DFT results

Crystal  Space group  Theory  Remark  Highest zone-center phonon [cm-1]
ordered Ge<sub>2.5</sub>Si<sub>0.5</sub>N<sub>4</sub>  I-4, tetragonal  PET-MAD-S 1.6 (machine-learned potential)  without LO-TO splitting  882